formula	symmetry	method	superconducting Tc (mu* = 0.10) [K]	superconducting Tc (mu* = 0.16) [K]
ScZr2N3	Immm, #71	r2SCAN	5.7	1.9
Pd3In	Pm-3m, #221	r2SCAN	0.00	0.00
YAgSn	P63mc	PBEsol + spin-orbit coupling	0.00	0.00
Ti2Rh	I4/mmm, #139	r2SCAN	0.00	0.00
Zr6RuTe2	P-62m, #189	PBEsol + spin-orbit coupling	2.8	1.1
Zr3O	R-3c, #167	r2SCAN	0.00	0.00
B2 YAu	Pm-3m, #221	r2SCAN	1.3	0.57
YMg2ZrAu4	P4/mmm, #123	r2SCAN	2.3	1.2